r²SCAN gives the (10-11) surface of Ba3MgSb2O9 (P63/mmc) (remark: perhaps lowered by a distortion) an E_surf of 1.17 J m⁻².